Calculated properties

| compound | space group | functional | states at the Fermi level [per eV per atom] |
|---|---|---|---|
| ScMgZrCu | P4mm | DFT-r2SCAN | 0.95 |